At the HSE level, interstitial H near the interface of SiO2 on Si0.75Ge0.25(110) strained to Si (0.6 Å into the Si0.75Ge0.25 from interface 2, bonded to 2 Si at charge +1, bonded to 1 Si at charge -1) (remark: one site in one model; a metastable level; this method missed its lab check; includes rebonding) shows an optical (vertical) defect level for charge 0 → -1, referenced to the valence band edge of Si0.75Ge0.25 of 0.90 eV, a Franck-Condon relaxation energy in charge state -1 after the vertical transition from 0 of 0.61 eV, an optical (vertical) defect level for charge -1 → 0, referenced to the valence band edge of Si0.75Ge0.25 of -0.12 eV, a Franck-Condon relaxation energy in charge state 0 after the vertical transition from -1 of 0.42 eV and a mass-weighted structural difference between the equilibrium geometries in charge states 0 and -1 of 3.0 amu^½ Å.